First-principles data

We ran PBEsol on Ti replacing Sc (site 1 of 3) in YSc3O6 (space group R3) (site fraction 1/12) and found that its lattice constant a is 5.458 Å, its lattice constant c is 14.45 Å, its mean distance from the doped site to its 6 nearest neighbours is 2.055 Å and its change in volume per atom is -0.802 %. When a (111) film of Sc3Al (about 10 Å thick, with Mg for the outermost Sc) is calculated with PBEsol, the mean distance to the nearest neighbour is 3.007 Å, the height between the outermost atoms is 7.740 Å and the distance from a replaced site to the nearest atom of the rest of the film is 3.097 Å. We ran revPBE+D3 on a slab cut parallel to the (110) plane of AlAs (~14 Å thick, outermost As replaced by P) and found that its theoretical band gap is 0.8 eV. When a neutral Si-site vacancy in Ge3Si3N8 (space group R3) (periodic cell with 28 atoms) is calculated with RPBE, the net spin moment of the cell is 4 μB and the largest spin moment on one atom is 0.724 μB. When Sn6MgZnO8 (space group P1) is calculated with MACE-MPA-0 (machine-learned potential), the formation energy is -1.5 eV/atom. When ZrSn3Se3S5 (space group P1) is calculated with LDA (remark: doubtful: the gap is so narrow that the bands may be inverted), the hole mass (harmonic mean over directions) is 0.529 m_e. When a neutral Zn-site vacancy (site 3 of 3) in MgZn3O4 (space group R3m) (periodic cell with 32 atoms) is calculated with PBE, the mean outward shift of the defect site's first shell of neighbours is 0.184 Å and the largest shift of a host atom is 0.239 Å. When a free-standing 2D crystal of MnP2SnSe4S2 is calculated with MACE-MPA-0 (machine-learned potential) (remark: doubtful: the cell and its end members may not have kept one structure), the energy of mixing from MnP2SnS6 and MnP2SnSe6 as such sheets is -2.788 meV/atom. We ran PBE on a neutral Ti interstitial in Ba3TaTi2O9 (space group P4/mmm) (30-atom cell, from the pure elements) (remark: doubtful) and found that its formation energy is 5.4 eV. We ran PBEsol on the (110) surface of zinc-blende AlP (space group F-43m) (5.8 Å film) and found that its ionization energy is 5.6 eV. When CoNiSi4 (space group C2/m) is calculated with LDA, the density of states within about 0.4 eV of the Fermi level is 0.189 states/eV per atom. We ran PBE on the (11-20) surface plane of SrCaSTe (space group R3m) (slab thickness = 11.0 Å) and found that its surface energy is 0.6 J/m2. We ran r2SCAN on Cd replacing Zn (site 5 of 5) in Mg3Zn5S8 (space group Pm) (site fraction 1/10) and found that its theoretical widest gap near the Fermi level is 2.873 eV and its theoretical gap between filled and empty levels is 2.873 eV. We ran PBEsol on the (100) surface plane of KLaTi2O6 (space group I-42m) (slab thickness = 8.2 Å) and found that its ionization energy is 6.1 eV. When HfGeSi4N8 (space group I-4) is calculated with SCAN, the mean electron effective mass is 0.46 m_e. When the (110) surface plane of zinc-blende SiGe (film thickness: 11.9 Å, termination: H) is calculated with HSE06@PBE, the theoretical band gap is 1.6 eV. As measured, Si0.5Ge0.5 (alloy, amorphous) has an optical gap of 1.43 eV (film, hydrogenated a-Si,Ge:H, about 50 at.% Ge, magnetron sputtered, Tauc plot).